DFT results

Os on the Hf site in monoclinic hafnium oxide (P21/c, monoclinic) (charge -1, spin 1/2, about C1 symmetry, nucleus: O with 1 Os at 2.01 Å and 2 Hf at 2.03 to 2.07 Å, 2.01 Å from the atom with the most spin) was studied in PBEsol on HSE06 geometries, where its isotropic ¹⁷O hyperfine constant A_iso equals -2.31 MHz, its axial component of the ¹⁷O hyperfine tensor, (A∥ − A_iso)/2 equals -5.92 MHz, its oxygen-17 quadrupole coupling constant (QCC) equals -3.45 MHz and its Voronoi spin population of the atom equals 0.040 electrons.
Ge on the Al site neighboring Hf on the Al site in α-alumina (charge -1, spin 1/2, about C3 symmetry, nucleus: O with 4 Al at 1.81 to 2.02 Å, 4.2 Å from the atom with the most spin, mean of 3 alike) was studied in PBEsol on HSE06 geometries, where its isotropic ¹⁷O hyperfine constant A_iso equals -4.76 MHz, its axial component of the ¹⁷O hyperfine tensor, (A∥ − A_iso)/2 equals -0.45 MHz and its Voronoi spin population of the atom equals 0.003 electrons.